Computed values

PBEsol run on YSc3InN5 (space group Imm2), (010) surface plane, t_film = 4.6 Å finished: mean distance to the nearest neighbour = 2.183 Å, distance between the film's outermost nuclei = 2.684 Å, shortest distance between two atoms = 2.103 Å
PBEsol run on HfZrCN (space group R3m), (11-20) surface, 8.1 Å film finished: mean distance to the nearest neighbour = 2.184 Å, distance between the film's outermost nuclei = 6.457 Å, shortest distance between two atoms = 2.118 Å
PBE run on Ni, (110)-cut slab, around 9 angstroms thick, outermost nickel swapped out for palladium finished: mean distance to the nearest neighbour = 2.477 Å, height between the outermost atoms = 7.787 Å, distance from a replaced site to the nearest atom of the rest of the film = 2.582 Å
PBE+D3(BJ) run on TaHfSe4 (space group P2/m), 2D form, 2 monolayers finished: mean distance to the nearest neighbour = 2.615 Å, height between the outermost atoms = 9.389 Å, mean spacing of the layers = 6.104 Å
PBEsol run on Hf2Ge, (101)-cut slab, around 8 angstroms thick, outermost hafnium swapped out for lithium finished: mean distance to the nearest neighbour = 2.689 Å, height between the outermost atoms = 6.717 Å, distance from a replaced site to the nearest atom of the rest of the film = 2.651 Å
PBE run on anatase HfO2 (space group I41/amd), (001) surface, 10.6 Å film finished: mean distance to the nearest neighbour = 2.079 Å, distance between the film's outermost nuclei = 8.959 Å, shortest distance between two atoms = 2.072 Å
PBE+D3(BJ) run on Ga2TeSe (space group P63mc), sheet, 3 layers finished: mean distance to the nearest neighbour = 2.518 Å, height between the outermost atoms = 21.25 Å, mean spacing of the layers = 8.168 Å
r²SCAN run on In2GaAl2P5 (space group R3m), (11-20) surface plane, t_film = 8.0 Å finished: mean distance to the nearest neighbour = 2.374 Å, distance between the film's outermost nuclei = 6.776 Å, shortest distance between two atoms = 2.318 Å
PBEsol run on ordered NbAs0.5P0.5 (space group Imm2), (010) surface plane, t_film = 5.1 Å finished: mean distance to the nearest neighbour = 2.498 Å, distance between the film's outermost nuclei = 3.408 Å, shortest distance between two atoms = 2.442 Å
PBE run on ordered Zr0.5Ti0.5Si (space group Pmn21), (010) surface plane, t_film = 6.8 Å finished: mean distance to the nearest neighbour = 2.502 Å, distance between the film's outermost nuclei = 5.188 Å, shortest distance between two atoms = 2.418 Å
PBEsol run on TiNbC2 (space group R-3m), (11-20) surface plane, t_film = 9.3 Å finished: mean distance to the nearest neighbour = 2.116 Å, distance between the film's outermost nuclei = 7.709 Å, shortest distance between two atoms = 2.030 Å
PBEsol run on CuPt-ordered InP0.5As0.5, (11-20) surface plane, t_film = 8.5 Å finished: mean distance to the nearest neighbour = 2.550 Å, distance between the film's outermost nuclei = 7.080 Å, shortest distance between two atoms = 2.520 Å
PBEsol run on MgSi (space group P-1), (010) surface plane, t_film = 17.3 Å finished: mean distance to the nearest neighbour = 2.564 Å, distance between the film's outermost nuclei = 16.49 Å, shortest distance between two atoms = 2.384 Å
PBEsol run on L12 Ni3Fe (space group Pm-3m), (111) surface, 6.0 Å film finished: mean distance to the nearest neighbour = 2.436 Å, distance between the film's outermost nuclei = 3.985 Å, shortest distance between two atoms = 2.430 Å
PBEsol run on CoNi2Al3 (space group P-3m1), (10-10) surface plane, t_film = 10.5 Å finished: mean distance to the nearest neighbour = 2.408 Å, distance between the film's outermost nuclei = 9.239 Å, shortest distance between two atoms = 2.309 Å
r²SCAN run on TiTaSi4 (space group C2/m), (100) surface plane, t_film = 20.4 Å finished: mean distance to the nearest neighbour = 2.515 Å, distance between the film's outermost nuclei = 19.00 Å, shortest distance between two atoms = 2.361 Å